conversion of surface-bound TiCpCl3 and AlH2 to surface-bound TiCpCl2 and AlH2Cl on the aluminum-terminated (110) face of γ-phase TiAl / harmonic transition-state theory on r²SCAN+rVV10//rev-vdW-DF2 (remark: the same calculation in rev-vdW-DF2 missed its lab check on barriers; the energy of spin polarization is rev-vdW-DF2's; the slab's lower magnetic state isn't used) / log10 of the forward rate constant in s⁻¹ (200 °C, per site at unit coverages) 9.6 / log10 of the forward rate constant in s⁻¹ (300 °C, per site at unit coverages) 10.1 / log10 of the forward rate constant in s⁻¹ (400 °C, per site at unit coverages) 10.4
SF4 adsorbed on hydroxylated monoclinic HfO2(-111), with 2.3 terminal OH and 2.3 bridging OH per nm², coverage 0.76 per nm², intact / ωB97M-V//r²SCAN+rVV10 (remark: not checked against measurements; partly dissociated, with a bond stretched by over 18%; at best metastable, as a reacted form is lower in r2SCAN+rVV10) / adsorption energy (negative if bound) -1.16 eV
dried amorphous SiO2 substrate with exposed, strained silicon sites and 1.4 × 10¹⁴ free OH groups per cm², C atom (in CF2; bonded to 2 F, and to O and Si of the surface) of reacted CF2 (inserted into a surface Si-O bond), areal coverage of 0.69 per square nanometer / HSE06 ΔSCF on r²SCAN+rVV10 geometries (remark: its lab check passed, but had no case like this; one small patch, and a learned potential made the glass; the surface is metastable, as it has a lower form; other products may be lower) / core-level C 1s binding energy (from the vacuum level of the adsorbate-free surface, calibrated to one measured line) 296.73 eV
process TaHCl3(g) + e⁻ → TaHCl2(g) + Cl⁺(g) + 2e⁻ / r²SCAN-D4//ωB97X-D3(BJ) (remark: not checked against measurements) / thermochemical threshold energy at 0 K 17.70 eV
conversion of adsorbed NH2 and adsorbed oxygen into adsorbed NH and adsorbed OH on Cu(111) / r²SCAN+rVV10//rev-vdW-DF2 (remark: the same calculation in rev-vdW-DF2 missed its lab check) / activation barrier from the separately adsorbed reactants 0.75 eV
OH-covered Cu2O(100) (5.6 bridging OH per nm²), a model for native Cu oxide, reaction O-H* + HfCpCl3 → O-HfCl3* + CpH (HfCpCl3 = trichloro(cyclopentadienyl)hafnium), A = 1.43 nm², P = 10 Pa / transition-state theory on r²SCAN+rVV10 (remark: this method missed its lab check on sticking probabilities; includes a rearrangement of the surface; with estimated vibrations) / log10 of the net rate per site in s⁻¹, ignoring competing reactions (150 °C) 2.3 / log10 of the net rate per site in s⁻¹, ignoring competing reactions (250 °C) 3.3 / log10 of the net rate per site in s⁻¹, ignoring competing reactions (350 °C) 2.6 / log10 of the net rate per site in s⁻¹, ignoring competing reactions (450 °C) 2.0
polar orthorhombic HfO2 (space group 29) with cation-site Be at 3.12% and compensating O vacancies on 1.56% of the O sublattice, at zero stress, one Hf31BeO63 SQS realization, spatially uniform switching, roles of polar and spacer layers exchanged / DFT (r2SCAN) (remark: not checked against measurements; another path to the same state is lower) / switching barrier 59.2 meV per formula unit
dissociation of CuFCl⁻ into CuF and Cl⁻ in the gas phase / ωB97M-V//ωB97X-D3(BJ) (remark: not checked against measurements) / dissociation energy at 0 K 3.12 eV
a single Co adatom on bare tetragonal W2N(001), of the β-Mo2N type / transition-state theory on rev-vdW-DF2 (remark: the same calculation in r2SCAN+rVV10 missed its lab check on barriers; the adatom is metastable, as it's lower once it enters or rearranges the surface; the surface is metastable, as it has a lower form) / rate per path of hopping in the easiest direction (25 °C) 2.8e-06 s⁻¹ / rate per path of hopping in the easiest direction (100 °C) 0.012 s⁻¹ / rate per path of hopping in the easiest direction (250 °C) 170 s⁻¹ / rate per path of hopping in the easiest direction (400 °C) 34000 s⁻¹
amorphous Si40O70 (SiOₓ, x = 1.75), reaction Si-O + NH3 → Si-NH2 + H-O of one molecule with one Si-O bond, breaking one 1.63 Å bond, chosen for its low saddle-point energy, between an attacked Si with 4 O ligands and a leaving O linking 2 Si at an angle of 140° / r²SCAN+rVV10 (remark: this method missed its lab check on reaction energies; the glass is a bond-switching model) / free energy of reaction (each gas at 1 bar, 25 °C) 0.47 eV / free energy of reaction (each gas at 1 bar, 400 °C) 1.01 eV / free energy of reaction (each gas at 1 bar, 900 °C) 1.68 eV
WO2F/W(110) / rev-vdW-DF2 / zero-point energy change on adsorption 0.02 eV / net Bader charge on the adsorbate -1.44 e / work function change on adsorption (one adsorbate per 1.14 nm²) 0.32 eV / highest harmonic wavenumber of the adsorbate 723 cm-1
gas-phase dissociative electron attachment e⁻ + SiPh(OMe)3 → SiPh(OMe)2⁻ + OCH3 / B2GP-PLYP-D3(BJ)//ωB97X-D3(BJ) (remark: not checked against measurements) / thermochemical threshold energy at 0 K 3.88 eV
Si-O bond breaking by HF2⁻(aq) in SiO2 modeled as a Si(OSiH3)(OH)F-OSiH3 cluster, 1 M etchant, 3 more waters treated explicitly, associative channel / ωB97M-V/SMD//B3LYP-D4 (remark: this method missed its lab check) / electronic energy of the reactant complex relative to the separated reactants -45.5 kJ/mol / electronic energy of the first transition state relative to the separated reactants (Si-F forms and 2 H transfers) -40.2 kJ/mol / electronic energy of the intermediate relative to the separated reactants (adduct) -66.6 kJ/mol / electronic energy of the second transition state relative to the separated reactants (Si-O breaks and H transfer) -29.5 kJ/mol / electronic energy of the product complex relative to the separated reactants -80.9 kJ/mol
cubic Mo in Im-3m, #229, F at an interstitial site (F_i) / DFT (r2SCAN) / relaxation volume (216-site supercell) 12.2 Å³ / distance from the defect atom to the nearest Mo atom 2.04 Å / Bader charge of the F defect atom -0.82 e
tetragonal LaRh2B2C in I4/mmm, #139, r²SCAN geometry / r²SCAN + Boltzmann transport with a constant mean free path (remark: this method missed its lab check) / apparent carrier density from the size of the mean Hall coefficient at 295 K 3.23 ×10²² cm⁻³ / Hall mobility at 295 K per nm of mean free path 1.33 cm²/(V s)
SiH4/anatase-TiO2(001), clean surface, coverage 0.78 per nm², reacted: split into SiH3 (on O) and H (on Ti), 1 Si-H bond opened / rev-vdW-DF2//r²SCAN+rVV10 (remark: not checked against measurements; the real surface's reconstruction is left out; other products may be lower) / reactive adsorption energy from the gas (negative if exothermic) -1.17 eV
monoclinic HfZrO4 in Pc, #7, oxygen–zirconium divacancy (VO–VZr), -2 charge state, polar o-phase, Hf and Zr ordered on alternate (001) planes, O site with O–Zr = 2.04–2.16 Å (×2) and O–Hf = 2.13 Å (×1) / DFT (r2SCAN) (remark: such values missed their lab check, which had only other elements; the frozen core may make Hf's shifts 10 to 20% too large) / initial-state Hf 4f binding-energy shift from the perfect crystal (one atom 3.0 Å from the defect's centre) -0.04 eV / initial-state Hf 4f binding-energy shift from the perfect crystal (one atom 3.5 Å from the defect's centre) -0.43 eV / initial-state Hf 4f binding-energy shift from the perfect crystal (one atom 4.0 Å from the defect's centre) -0.65 eV
polar orthorhombic (Pca21) ZrO2 with Ge on 3.12% of the cation sites and uncompensated vacancies on 3.12% of the O sites, stress-free, one quasi-random Zr31GeO62 cell, uniform polarization reversal with oxygen crossing the cation planes, through Pbcm / r²SCAN+rVV10 / mean travel of the anions relative to the cations 0.727 Å / effective charge of an anion over its travel -2.06 e
gas-phase dissociative attachment (e + OAc → CH3⁻ + CO2), parent molecule: the neutral radical of the acetato ligand / r²SCAN-D4//ωB97X-D3(BJ) (remark: not checked against measurements) / thermochemical threshold energy at 0 K -0.34 eV
hydroxylated (111) surface of MgO with a bridging OH coverage of 13.1 nm⁻², O atom (in CH3O3S; bonded to S; accepting an H bond from O; one of 2 alike) of the adsorbed product of the step OH* + MeSO3H → O3SMe* + H2O, areal coverage of 1.09 per square nanometer / HSE06 ΔSCF on r²SCAN+rVV10 geometries (remark: not checked against measurements; the product may have lower forms) / core-level O 1s binding-energy shift (relative to O bonded to S in gaseous MeSO3H) -3.28 eV
H-passivated Ge0.875Sn0.125(001)-2×1, except at the reaction site, pseudomorphic to Ge with −1.9% in-plane strain, reaction Ge2H6(g) → GeH3* + GeH3* (dissociative adsorption) at the two atoms of one dimer (bare Ge and bare Ge), A = 2.56 nm² per surface cell / r²SCAN+rVV10 (remark: this method missed its lab check on barriers; one random arrangement of the alloy) / activation barrier (from the adsorbed state) 0.59 eV / transition-state energy (relative to the separated reactants) 0.04 eV / reverse barrier 2.05 eV / overall barrier (largest rise from any state to a later one) 0.59 eV
aqueous half-reaction [Co(NH3)4(H2O)2]³⁺ + e⁻ ⇌ [Co(NH3)4(H2O)2]²⁺ / ωB97M-V/SMD//B3LYP-D4 with no outer waters and a literature proton hydration energy (remark: this method missed its lab check; the method's mean absolute error on like measurements is 0.49 V) / standard reduction potential vs SHE 1.31 V
clean NiAl(110), surface Al atom (bonded to 6 Ni and 3 Al, and to Cl of the adsorbate; 0.1 Å above the adsorbate-free surface's top heavy atom; one of 4 alike) beside intact adsorbed ZrCl4, areal coverage of 1.08 per square nanometer / r²SCAN+rVV10 / shortest bond length Al-Ni 2.47 Å / longest bond length Al-Ni 2.63 Å / shortest bond length Al-Al 2.87 Å / longest bond length Al-Al 3.00 Å / bond length Al-Cl (to the adsorbate) 2.54 Å
NiHg4 in Im-3m, r2SCAN structure / r²SCAN + Boltzmann transport with a constant mean free path (remark: not checked against measurements) / transverse orbital magnetoresistance Δρ/ρ (averaged over three axes, with field times mean free path at 100 T nm) 2.1 % / transverse orbital magnetoresistance Δρ/ρ (averaged over three axes, with field times mean free path at 1000 T nm) 89 % / longitudinal orbital magnetoresistance Δρ/ρ (averaged over three axes, with field times mean free path at 100 T nm) 1.2 % / longitudinal orbital magnetoresistance Δρ/ρ (averaged over three axes, with field times mean free path at 1000 T nm) 20 %
amorphous-phase Al2SiO5, one H2 molecule, saddle-point configuration at one model cell's migration bottleneck, inside a ring containing 2 Al, 3 Si and 5 O, centre 1.64 Å from the nearest atom of the guest-free glass, minimum guest–host distance 2.00 Å (H–O) / r²SCAN+rVV10 (remark: a learned potential made the glass) / Bader charge of the molecule -0.01 e / bond length in the molecule 0.733 Å / largest displacement of an atom of the glass 0.50 Å / strain energy of the glass 0.43 eV
a free-standing (001) film of 6 cation layers cut from polar orthorhombic (Pca21) ZrO2, polar axis c, with 1 HCl taken up on each face per 27 Å² cell, faces named by its polarization as cut / r²SCAN+rVV10 (remark: not checked against measurements; the film left that phase as it relaxed, and what it became depends on the search) / mean bond length of O bound to 4 cations (at the polarization's positive face) 2.21 Å / mean Bader charge of O bound to 4 cations (at the polarization's positive face) -1.35 e / mean bond length of OH bound to 2 cations (at the polarization's positive face) 2.13 Å / mean Bader charge of OH bound to 2 cations (at the polarization's positive face) -0.67 e
(CH3)3SiCl* on an otherwise adsorbate-free Ti(0001) facet, coverage 0.84 per nm², reacted: split into SiC3H7 (on Ti), 2 × H (on Ti) and Cl (on Ti), 1 Si-Cl and 2 C-H bonds opened / rev-vdW-DF2 (remark: the same calculation in r2SCAN+rVV10 missed its lab check; the program warned about an electronic state; other products may be lower) / reactive adsorption energy from the gas (negative if exothermic) -5.39 eV
fcc Rh(100) with 14.7 O atoms per nm², deposited at random and annealed, mean of 2 samples, 116 Å² surface cell / DFT (r2SCAN) (remark: not checked against measurements) / fraction of reflected electrons that keep their in-plane wavevector 0.61 / fraction of electrons reflected into another band 0.37
gas-phase dissociative electron attachment e⁻ + GeH3(iPr) → GeH2(iPr) + H⁻ / ωB97M-V//ωB97X-D3(BJ) (remark: not checked against measurements) / thermochemical threshold energy at 0 K 2.80 eV
orthorhombic (Pca2_1) Hf0.5Zr0.5O2(111) ferroelectric capacitor with Ru(0001) electrodes at zero bias, 6 cation planes thick, ordered alloy, hcp Ru strained to fit the film, abrupt single-domain model, polarization counted from cubic fluorite, with W in place of all the outermost cations and 1 O added for each outermost cation at its top interface, polarized toward the top interface / PBEsol with a finer k-mesh on r²SCAN+rVV10 geometries (remark: the same calculation in HSE06 missed its lab check; the film became distorted at an interface) / electron barrier (interface that the polarization points away from) 1.52 eV / electron barrier (interface that the polarization points toward) 1.21 eV / hole barrier (interface that the polarization points away from) 2.57 eV / hole barrier (interface that the polarization points toward) 2.88 eV
the reaction CH2CCCHCHC* → CHCCCHCHC* + H* on Al/Ir-terminated IrAl(110) / r²SCAN+rVV10//rev-vdW-DF2 (remark: the same calculation in rev-vdW-DF2 missed its lab check) / activation barrier from the adsorbed reactant 1.28 eV
clean C54-TiSi2(001), Al atom (bonded to 3 C, and to Si and Ti of the surface) of intact adsorbed AlEt3, areal coverage of 0.64 per square nanometer / RPBE ΔSCF on r²SCAN+rVV10 geometries (remark: not checked against measurements; the thin slab distorts; the surface is metastable, as it has a lower form) / core-level Al 2p3/2 binding-energy shift (relative to Al bonded to 3 C in gaseous AlEt3, after adding the adsorbate-free surface's work function) -2.78 eV